DFT results

When ScInAl₂N₄ [I-4, tetragonal] is calculated with DD-r²SCANH, the computed E_gap is 4.16 eV.
When ScAgAlSn [Pmmm] (on the lattice of ScAgGaSn) is calculated with DFT-r2SCAN, the ⟨d_NN⟩ is 2.995 Å and the average Al-site bond length (12 nearest neighbors) is 3.020 Å.
We ran BEEF-vdW on YMn₂Cu [R3m, rhombohedral] (keeping the YMn₂Zn lattice) and found that its magnetic moment is 0.00 μB/atom.
When Sc2Pd2HgAu [Amm2] is calculated with WC, the average volume per atom is 17.7 Å³ per atom.
We ran DFT-PBEsol on LaIrAl [P-62m, hexagonal] and found that its c33 is 177.1 GPa, its c44 is 47.87 GPa, its VRH Poisson's ratio is 0.356, its polycrystalline longitudinal sound velocity is 4.023 km/s, its transverse sound velocity v_t of the polycrystalline aggregate is 1.900 km/s and its θ_D^el is 233.2 K.
When Hg₃Mn₃Se₄Te₂ [P3m1, trigonal] is calculated with DFT-HSE06 (remark: not the ground state), the computed E_gap is 0.00 eV.
When Ni₂In₃ [P-3m1, trigonal] is calculated with DFT-r2SCAN, the c-axis resistivity scaling figure of merit (ρ_0λ) is 19.78 10⁻¹⁶ Ω m².
When fct iron platinum (+2% uniaxial strain parallel to [100]) is calculated with PBEsol+DMFT, the computed E_gap is 0.00 eV.
When Cs₂NaAuO [P4/mmm, tetragonal] is calculated with DFT-HSE06, the ρ is 5.056 g/cm^3, the ⟨d_NN⟩ is 2.861 Å, the cell parameter a is 6.084 Å, the unit cell dimension c is 4.452 Å and the average Cs-site bond length (2 nearest neighbors) is 3.042 Å.
When HfAu2In [P4/mmm] is calculated with DFT (LDA), the density of states within about 0.2 eV of the Fermi energy is 0.662 states/eV per atom and the average v_F is 5.042 10⁵ m/s.
We ran DFT-HSE06 on Nb₄N₂SnS [P-6m2, hexagonal] and found that its computed E_gap is 0.00 eV.
When CaZrPd₂ [P4/mmm, tetragonal] is calculated with PET-OMat-S (machine-learned potential), the c44 is 21.74 GPa, the VRH Poisson's ratio is 0.331, the polycrystalline longitudinal sound velocity is 3.996 km/s, the transverse sound velocity v_t of the polycrystalline aggregate is 2.007 km/s and the θ_D^el is 242.9 K.